Calculated properties

Within DFT (LDA), tetragonal HfO2:La,P (P42/nmc, 3.12% La and 3.12% P relative to all cations) (σ = 0, single SQS configuration, Hf30LaPO64) (remark: not checked against measurements; the tetragonal cell is distorted, and is tetragonal only on average) is found to have a mean optical permittivity of 5.11. An Al substitutional on Hf adjacent to a Ti substitutional on Hf in HfZrO4 (Pc) (polar orthorhombic phase, Hf and Zr in alternate (001) planes, charge -2, spin 1/2, about C1 symmetry, nucleus: Hf with 7 O at 2.01 to 2.32 Å, 3.77 Å from the atom with the most spin) was studied in DFT-HSE06, where its net spin on the atom (in its Voronoi cell) equals 0.002 electrons and its net d spin on the atom (in its PAW sphere) equals 0.002 electrons.